CaPd₂P₂ in P2/m | DFT (r2SCAN) | DOS within ~0.4 eV of EF: 0.340 states/eV per atom
PdCo₃SiGe₃ in Cm, Cu(Pd) defect, on 1 of 4 sublattice sites | hybrid DFT (HSE06) | DOS within ~0.4 eV of EF: 0.272 states/eV per atom
TiSn₃S₆Te₂ in P3m1, V(S) (q = 0) defect (site 5 of 6), cell size N_atoms = 36 | r²SCAN+D3(BJ) | DOS within ~0.4 eV of EF: 0.262 states/eV per atom
Ta₄CN₃ in P6̄m2, As(N) defect (site 1 of 2), on 1 of 12 sublattice sites | DFT (r2SCAN) | DOS within ~0.4 eV of EF: 0.352 states/eV per atom
Ba2Mg6Ga3 in P31m, neutral Mg-on-Ba antisite, 33-atom cell | hybrid DFT (HSE06) (remark: doubtful: the cell's symmetry or starting geometry may have kept it from a lower structure) | DOS within ~0.4 eV of EF: 0.501 states/eV per atom
Rh₂Pt₉Au in P4/mmm, Co(Rh) defect, on 1 of 4 sublattice sites | DFT (PBEsol) | DOS within ~0.4 eV of EF: 1.449 states/eV per atom | spin polarization ratio near the Fermi energy: -6.82 % | total magnetic moment per cell: 2.675 μ_B | maximum site-projected spin moment: 2.040 μ_B
CoPdSi₄ in R3̄m | AM05 | DOS within ~0.4 eV of EF: 0.205 states/eV per atom
SrMg₁₁Ni in C2/m | DFT (PBEsol) | DOS within ~0.4 eV of EF: 0.548 states/eV per atom
Li₃BaTa₄O₁₂ in Im3̄, V(Li) (q = 0) defect, cell size N_atoms = 40 | DFT (LDA) (remark: doubtful: the average over energy may be far from the value at the Fermi level itself, and can even change the other way) | DOS within ~0.4 eV of EF: 0.105 states/eV per atom
SrPd₂Bi₂ in P1̄, V(Sr) (q = 0) defect, cell size N_atoms = 30 | hybrid DFT (HSE06) | DOS within ~0.4 eV of EF: 0.403 states/eV per atom
RuCoNi₂Al₄ in P4/mmm | r²SCAN+rVV10 | DOS within ~0.4 eV of EF: 0.268 states/eV per atom | spin polarization ratio near the Fermi energy: 18.35 % | maximum site-projected spin moment: 1.047 μ_B
Zr₅TiN₆ in P3̄m1 | BEEF-vdW | DOS within ~0.4 eV of EF: 0.350 states/eV per atom